1. BaPd (space group Cmcm), r2SCAN structure, axes a < c < b: LAK + Boltzmann transport with a constant mean free path (remark: the same calculation in r2SCAN missed its lab check; the mean Hall coefficient's sign depends on the scattering that is assumed; so anisotropic that a polycrystal's value can lie far from the mean) weak-field ordinary Hall coefficient at 295 K with the magnetic field along the a axis 29.8 ×10⁻¹⁰ m³/C, weak-field ordinary Hall coefficient at 295 K with the magnetic field along the b axis 101 ×10⁻¹⁰ m³/C, 295 K low-field ordinary Hall coefficient (B along c, electrons negative, holes positive) -47.3 ×10⁻¹⁰ m³/C, direction-averaged ordinary low-field Hall coefficient RH at 295 K (negative for electrons) 27.9 ×10⁻¹⁰ m³/C
2. amorphous SiO2 surface with an OH density of 4.1 nm⁻², reaction O-SiH2(NEt2)* → O-SiH3* + EtN=CHMe (β-hydride elimination; following O-H* + SiH2(NEt2)2 → O-SiH2(NEt2)* + HNEt2; the grafted Si is bonded to one O of the surface), surface supercell of 1.45 nm²: transition-state theory on HSE06-D3(BJ)//r2SCAN+rVV10 (remark: not checked against measurements; one patch of a glass that a learned potential made) lg(k/s⁻¹) at 100 °C -23.1, lg(k/s⁻¹) at 200 °C -15.5, lg(k/s⁻¹) at 300 °C -10.6, lg(k/s⁻¹) at 400 °C -7.1
3. otherwise hydrogen-terminated silicon (001)-(2×1) with one germanium atom just below the adsorption site, reaction SiHCl3(g) → SiHCl2* + Cl* (dissociative adsorption) at the two atoms of one dimer (bare Si and bare Si), surface supercell of 2.36 nm²: transition-state theory on ωB97M-V//r2SCAN+rVV10 (remark: r2SCAN+rVV10 missed its lab check on barriers) base-10 logarithm of the per-site rate (s⁻¹, per free site) of barrier crossing from the gas at 1 Torr and 400 °C 2.5, base-10 logarithm of the per-site rate (s⁻¹, per free site) of barrier crossing from the gas at 1 Torr and 600 °C 2.3, base-10 logarithm of the per-site rate (s⁻¹, per free site) of barrier crossing from the gas at 1 Torr and 800 °C 2.2, base-10 logarithm of the per-site rate (s⁻¹, per free site) of barrier crossing from the gas at 1 Torr and 1000 °C 2.1, common logarithm of the rate constant in s⁻¹ for the adsorbed reactant to cross the barrier at 400 °C 10.4, common logarithm of the rate constant in s⁻¹ for the adsorbed reactant to cross the barrier at 600 °C 10.7
4. Zr + Bi system (two neutral atoms in free space), lowest-lying electronic state obtained: scalar-relativistic r2SCAN HOMO eigenvalue at an interatomic distance of 0.35 Å -3.26 eV, HOMO eigenvalue at an interatomic distance of 0.4 Å -3.16 eV, HOMO eigenvalue at an interatomic distance of 0.45 Å -3.34 eV, HOMO eigenvalue at an interatomic distance of 0.5 Å -3.60 eV, HOMO eigenvalue at an interatomic distance of 0.6 Å -4.09 eV, HOMO eigenvalue at an interatomic distance of 0.7 Å -4.20 eV